Crystal  Space group  System  Method  Remark  Result
germanium(IV) selenide (GeSe2)  Fdd2  wavelength: 470, thickness: 400, diameter: 20, bias: 0.8, gap: G0W0, bands: semilocal  a photodiode's simulation (drift-diffusion, with G0W0's gap and AMSET on r²SCAN's bands)  for evenly absorbed light, since the calculation absorbs none  photodiode 3 dB bandwidth 1.57 GHz; J_sat 610.8 A/cm²
chalcopyrite ZnSnP2  I-42d  -  r²SCAN+rVV10  -  maximum directional lattice thermal conductivity at room temperature from the Boltzmann transport equation with r2SCAN 41.13 W m-1 K-1